Computed values

the aqueous cleavage of the Ta-N bond of TaO(OH)2-NHTaO(OH)2 (a cluster model of the oxidised surface of a nitride of Ta) by HO2⁻ (keeping its O-O bond) (3 further explicit waters, etchant at 1 mol/L, a path on which the metal first binds the new group) was studied in ωB97M-V/C-PCM//B3LYP-D4 (remark: this method missed its lab check; the change with temperature is unreliable; a lower path may exist; the metal has fewer neighbors than in many solids, so may react far more easily than its film; the metal may hold too few waters; ωB97M-V's barriers on metals are below measured ones; forms with a further bridge, which can be much lower, were left out), where its log10 of the Eyring rate per bond in s⁻¹ (80 °C, 1 mol/L of etchant) equals 3.3.
Within LC-ωPBE-D3(BJ)/SMD//B3LYP-D4, Si–N bond cleavage in Si(CH<sub>3</sub>)(NH<sub>2</sub>)<sub>2</sub>-NHSiH<sub>3</sub> (a cluster model of SiCN) by H<sub>3</sub>PO<sub>4</sub> in aqueous solution (3 further explicit waters, etchant at 1 mol/L, associative path) (remark: this method missed its lab check; the change with temperature is unreliable; probably overstates the barrier, as another protonated group would leave first; ωB97M-V's Si-N barriers are far below those from measured etch rates) is found to have a log10 of the Eyring rate per bond in s⁻¹ (80 °C, 1 mol/L of etchant) of 4.6 and a log10 of the Eyring rate per bond in s⁻¹ (160 °C, 1 mol/L of etchant) of 6.0.
Within LC-ωPBE-D3(BJ)/SMD//B3LYP-D4, the aqueous cleavage of the Si-O bond of Si(OSiH3)(OH)2-OSiH3 (a cluster model of SiO2) by HO2⁻ (keeping its O-O bond) (3 further explicit waters, etchant at 1 mol/L, associative path) (remark: this method missed its lab check; the change with temperature is unreliable) is found to have a log10 of the Eyring rate per bond in s⁻¹ (80 °C, 1 mol/L of etchant) of 1.9.
the Hf-O bond-breaking reaction in wet etching of Hf silicate by aqueous HF (cluster model Hf(OH)<sub>3</sub>-OSi(OH)<sub>3</sub>) (3 further explicit waters, etchant at 1 mol/L, a path on which the metal first binds the new group) was studied in PBE0-D3(BJ)/SMD//B3LYP-D4 (remark: this method missed its lab check; the change with temperature is unreliable; the metal has fewer neighbors than in many solids, so may react far more easily than its film; the metal may hold too few waters; ωB97M-V's barriers on metals are below measured ones; forms with a further bridge, which can be much lower, were left out), where its log10 of the Eyring rate per bond in s⁻¹ (80 °C, 1 mol/L of etchant) equals 4.7.